When Al2GaN3 in P-3m1 is calculated with DFT (LDA) (remark: doubtful), the hole mass (harmonic mean over directions) is 1.460 m_e.

We ran DFT (r2SCAN) on Mg2Zn2Se3Te in Pm and found that its hole mass (harmonic mean over directions) is 0.351 m_e.

When LiHfIrSi in F4̄3m is calculated with mTASK, the hole mass (harmonic mean over directions) is 0.630 m_e.

When ordered Mg₀.₂₅Cd₀.₇₅Se₀.₂₅S₀.₂₅Te₀.₅ in Pm is calculated with HSE12, the hole mass (harmonic mean over directions) is 0.328 m_e, the shear modulus (Hill average) is 16.07 GPa, the Young's modulus (Hill average) is 43.25 GPa, the highest zone-centre vibration of the computed cell is 302.2 cm⁻¹, the energy of mixing from MgCd3Se2Te2 and MgCd3S2Te2 in the Amm2 structure is 1.779 meV/atom and the Poisson's ratio (Hill average) is 0.345.